Calculated properties

## BaPbTi3O8 (Cm)
PBEsol results
remark: doubtful: the cell and its end members may not have kept one structure
energy of mixing from Pb2Ti3O8 and Ba2Ti3O8 in the C2/m structure: -9.842 meV/atom